mercury tin zinc telluride HgSnZn2Te4 in #82 by HSE06 -> ΔE_f -0.32 eV per atom
Mo-Rh-Pt compound Mo4RhPt3 in #38 by LDA (remark: doubtful: it includes the strain energy of another functional's geometry) -> ΔE_f -0.33 eV per atom
Zr-Li compound Zr5Li in #123 by MS-PBEl -> ΔE_f 0.10 eV per atom
CCaNPt in #129 by PBEsol -> ΔE_f -0.44 eV per atom
KTiF5 in Immm by PBEsol -> ΔE_f -3.32 eV per atom
vanadium titanium molybdenum silicide V2TiMoSi4 in #25 by AM05 -> ΔE_f -0.45 eV per atom
Cu2STe2 in #12 by r²SCAN -> ΔE_f -0.05 eV per atom
beryllium zinc selenide BeZn4Se5 in #160 by HSE06 (remark: doubtful: it includes the strain energy of another functional's geometry) -> ΔE_f -0.85 eV per atom
BaBS3 in P1 by r²SCAN -> ΔE_f -1.30 eV per atom
lanthanum tantalum silicide LaTaSi3 in #194 by HSE06 (remark: doubtful: it includes the strain energy of another functional's geometry) -> ΔE_f -0.67 eV per atom
K4Pd2SO5 in Cm by BLYP (remark: doubtful: it includes the strain energy of another functional's geometry) -> ΔE_f -0.92 eV per atom
GeNaO4Sc in #82 by SevenNet-l3i5 (machine-learned potential) -> ΔE_f -2.30 eV per atom
HfRuCoAl in F-43m by PET-OMat-S (machine-learned potential) -> ΔE_f -0.68 eV per atom
Ir4SeS3F4 in R3m by r²SCAN+D3(BJ) -> ΔE_f -0.96 eV per atom
Sc-Ni-Pt compound Sc3Ni2Pt in #164 by PBEsol -> ΔE_f -0.75 eV per atom
Cs2OsO2Br4 in C2/m by SevenNet-l3i5+D3(BJ) (machine-learned potential) -> ΔE_f -1.29 eV per atom